Compound	Space group	Functional	Remark	Volume [Å3/atom]
scandium telluride Sc2Te	No. 129	TM	-	25
AlB2P3	No. 156	PBEsol	doubtful: it relaxed to a cell whose proportions differ from the given one's by over 8%	14